crystal  symmetry  theory  remark  formation energy [eV/atom]
Y$_3$C  R-3m, no. 166  MACE-MPA-0 (machine-learned potential)  -  -0.19
Ir$_2$TaMg  P4/mmm, no. 123  HSE06 hybrid DFT  doubtful: it includes the strain energy of another functional's geometry  -0.67
ordered In$_{0.25}$Ga$_{0.25}$Al$_{0.5}$N  Cm, no. 8  DFT (PBEsol)  -  -0.83
In$_3$ZnBa  I4mm, no. 107  vdW-DF2  -  -0.39